Ti2Be2Ga (P4/mbm) by DFT (r2SCAN) => formation energy -0.4 eV/atom